DFT results

With r²SCAN+rVV10, we obtain for Co-site Hf in delafossite CoPdO₂ (1 in every 7 substituted) an average DOS within approximately ±0.4 eV of the Fermi level of 0.314 states/eV per atom. With r2SCAN, we obtain for neutral antisite Si on the Ni sublattice (4-fold site) in Ni₂LaSi₂ (#129) (supercell size: 30 atoms) a mean radial shift ⟨Δr⟩ of the defect's first neighbours (negative if inward) of 0.105 Å and a maximum host-atom displacement of 0.109 Å. With vdW-DF-C09, we obtain for a (110)-oriented surface of AlMn₂Mo (#123) (film thickness 4.2 Å) (remark: doubtful: it includes the strain energy of another functional's geometry) a specific surface energy of 2.61 J/m2. Calculations on a neutral vacant Nb site in PtMo₂Nb (#131) (relative to the pure elements, supercell of 32 atoms) with optPBE-vdW (remark: doubtful: it includes the strain energy of another functional's geometry) yield a ΔEf of 1.71 eV. With r2SCAN, we obtain for Sc₄Rb₃CsS₈ (#160) a me* of 0.78 mₑ. Calculations on SrO2 (Pnma) with PBEsol yield an enthalpy of formation of -1.98 eV atom⁻¹. Measurements on SrO2 (I4/mmm) find a formation enthalpy of -651 kJ/mol. Calculations on In-site Li in L12 InAg₃ (1 in every 8 substituted) with HISS yield an average DOS within approximately ±0.4 eV of the Fermi level of 0.237 states/eV per atom. With HSE06, we obtain for a neutral vacant Sr site in FeRuSrGe₂ (#119) (relative to the pure elements, supercell of 25 atoms) (remark: doubtful: it includes the strain energy of another functional's geometry) a ΔEf of 3.16 eV. With r²SCAN+rVV10, we obtain for a (101)-oriented surface of scheelite-type yttrium orthovanadate (film thickness 9.1 Å) a specific surface energy of 1.29 J/m2. With r²SCAN+rVV10, we obtain for Ge-site Sn in Ge₂As₂Te₅ (#164) (doped with 12.5% tin) an a-axis lattice constant of 4.127 Å, a lattice constant c of 16.96 Å, an avg. dopant–NN distance (6 neighbors) of 3.039 Å and a ΔV_atom/V_atom of 1.544 %. With BEEF-vdW, we obtain for Co-site Pt in Cu₄Ni₃Co (#115) (1 in every 4 substituted) an average DOS within approximately ±0.4 eV of the Fermi level of 1.026 states/eV per atom, a spin polarisation near the Fermi level of -50.10 %, a M_tot per cell of 9.1 μ_B and a maximum spin magnetic moment on a single atom of 1.663 μ_B. With B3LYP, we obtain for In-site Al in wolframite-type indium niobate (1 in every 4 substituted) a theoretical widest DOS gap near the Fermi level EF of 5.126 eV and a theoretical highest occupied to lowest unoccupied eigenvalue gap of 5.126 eV. With r2SCAN, we obtain for a neutral vacant Zn site in ZnCd₃S₂Te₂ (#6) (supercell size: 32 atoms) (remark: doubtful: the result may have an error that comes from the set-up or the analysis) a mean radial shift ⟨Δr⟩ of the defect's first neighbours (negative if inward) of -0.041 Å. With r²SCAN+D3(BJ), we obtain for a sheet of MgI₂ (magnesium iodide) (#166) (2-layer slab) a directionally averaged hole effective mass (harmonic mean) of 0.721 mₑ. Calculations on a (100)-oriented surface of ZnAg₂Ca₃ (#65) (film thickness 5.1 Å) with HSE06 yield an electron work function of 2.63 eV. With PBEsol, we obtain for a (110)-oriented surface of rock-salt lithium iodide (film thickness 8.4 Å) a specific surface energy of 0.22 J/m2. Calculations on a neutral vacant In site (site 5 of 6) in In₂NP (#8) (supercell size: 36 atoms) with r2SCAN yield a mean radial shift ⟨Δr⟩ of the defect's first neighbours (negative if inward) of 0.449 Å and a maximum host-atom displacement of 0.557 Å. With HISS, we obtain for a (100)-oriented surface of SnIn₂Ti₅ (#139) (film thickness 8.3 Å) a theoretical bandgap energy of 0.00 eV. Calculations on Ti2NbAl3 (Cmmm) with r²SCAN+SOC yield an average DOS within approximately ±0.4 eV of the Fermi level of 0.630 states/eV per atom. Calculations on a (110)-oriented surface of AlPdIrZr (#216) (film thickness 6.7 Å) with HSE06 (remark: doubtful: it includes the strain energy of another functional's geometry) yield a specific surface energy of 1.59 J/m2. With LDA, we obtain for a neutral vacant Te site (next to 3 Ga) in Ga₂InTeSe₂ (#1) (relative to the pure elements, supercell of 36 atoms) (remark: doubtful: it includes the strain energy of another functional's geometry) a ΔEf of 2.24 eV. With PET-MAD-S 1.6 (machine-learned potential), we obtain for Hf-site Nb (3-fold site) in Hf₃C₂Si (#194) (1 in every 18 substituted) a substitutional energy of 0.11 eV. With r²SCAN+D3(BJ), we obtain for a sheet of ZrTeS₄ a VBM depth below vacuum of 6.20 eV. With PBEsol, we obtain for a (010)-oriented surface of Ga₂CoMg (#14) (film thickness 3.6 Å) (remark: doubtful) an electron work function of 4.13 eV. Calculations on Ni₃Sc₂Si (#194) with HSE06 yield a theoretical bandgap energy of 0.00 eV. With HSE06, we obtain for C substituting for Sb in InSb (P3m1) (1 in 18) a theoretical highest occupied to lowest unoccupied eigenvalue gap of 0.000 eV. With rev-vdW-DF2, we obtain for In-site Hg in InPdHf (#157) (1 in every 9 substituted) an average DOS within approximately ±0.4 eV of the Fermi level of 0.491 states/eV per atom. With PBEsol, we obtain for a neutral Cu-on-Pd antisite (site 1 of 2) in Pd6CuGa (P4/mmm) (32-atom cell, from the pure elements) a ΔEf of 0.03 eV. Calculations on In₂AlGaMg₂O₈ (#8) with LAK (remark: doubtful: it includes the strain energy of another functional's geometry) yield an enthalpy of formation of -2.50 eV atom⁻¹. Calculations on a sheet of Pt₂ZrSe₅Te (#8) (layer count 1) with TASK (remark: doubtful) yield a VBM depth below vacuum of 5.28 eV. With PBEsol, we obtain for a (100)-oriented surface of NiPdCo (#12) (film thickness 15.9 Å) an electron work function of 4.88 eV. With r2SCAN, we obtain for Ta substituting for Ti (site 1 of 3) in HfTi3C2As2 (P3m1) (1 in 12) a substitutional energy of 0.34 eV.